Task: estimate the RPBE+D4 result for Ti_Al at the CSL interface between NiAl(110) and bilayer graphene (one solute atom per 1.04 nm², matched at 9:20 surface cells, rotated by 30°, graphene strained by 0.8% and -1.2%) (remark: not checked against measurements; an idealized interface, with no sites tried inside the graphene).
Answer: impurity segregation energy at the most favourable site with respect to a substitutional lattice site in bulk NiAl (negative = exothermic) -0.23 eV